Calculated properties

formula & space group & system & method & remark & frequency of the lowest Γ-point optical mode (negative values denote imaginary frequencies) [cm⁻¹] \\
\hline
tetragonal Au$_{5}$Ba$_{2}$Sb$_{2}$P & P$\bar{4}$m2 & - & MACE-MPA-0 (machine-learned potential) & - & -27.88 \\
orthorhombic Mo$_{4}$W$_{4}$Nb$_{3}$Ta$_{3}$ & Amm2 & Amm2 order with 67% unlike pairs & PBEsol & - & 57.09 \\
C7H4NiO2S7 & C2/c & at 2 GPa & rVV10 & - & 43.70 \\
cubic Cu$_{3}$Ti & Pm$\bar{3}$m & - & HSE03 & doubtful & 113.2 \\
cubic AlAuPtSc & F$\bar{4}$3m & - & PBEsol & - & 55.74 \\
tetragonal Hg$_{4}$MgSTe$_{4}$ & I$\bar{4}$m2 & - & r2SCAN & - & 10.10 \\
Ca3FeN3 & Cmcm & - & PET-OMat-S (machine-learned potential) & - & 96.96 \\
rhombohedral VScB$_{2}$O$_{6}$ & R$\bar{3}$ & - & PET-OMat-S (machine-learned potential) & - & 208.2 \\
orthorhombic PbAu$_{2}$Ag & Cmc2$_{1}$ & - & HSE06 & - & 29.74 \\
hexagonal GaNi$_{2}$La & P6$_{3}$/mmc & - & SevenNet-l3i5 (machine-learned potential) & - & 47.92 \\
GaCoF6 & R-3 & - & CHGNet 0.3.0 (machine-learned potential) & - & 101.6 \\
orthorhombic Co$_{5}$Cr$_{2}$Ta & Cmmm & - & PBEsol & - & 133.3 \\
orthorhombic Zn$_{6}$Ca$_{2}$SiGe & Amm2 & - & PET-OMat-S (machine-learned potential) & - & 66.88 \\
BaMg2La & Fm-3m & - & r2SCAN & - & 89.06 \\
monoclinic Au$_{3}$Cu$_{3}$Co$_{2}$ & P2/m & - & EAM (force field) & - & 42.89 \\
rhombohedral NiPbC$_{2}$O$_{6}$ & R$\bar{3}$m & - & SevenNet-l3i5 (machine-learned potential) & - & -177.0 \\